Within a mean-field microkinetic model on r2SCAN+rVV10//rev-vdW-DF2 (worse than guessing on published processes), the Rh(C2H4)2(acac)/purge/O3/purge/H2/purge cycle for thermal ALD of Rh on Rh(211) (doses: 10 Pa for 2 s then 100 Pa for 10 s then 100 Pa for 10 s, with 5 s purges, acac: acetylacetonate) (remark: this model missed its lab check; every site acts as a step edge in the model; the model has no sink for the precursor's carbon, so any that stays limits growth; saturation is unsure, as dense layers rebuild the surface; the slab's lower magnetic state isn't used; no growth of Rh; that may be false, as this functional puts deposition too far uphill; not yet steady) is found to have a net number of Rh atoms deposited per unit area per cycle at 100 °C of 0.14 atoms/nm².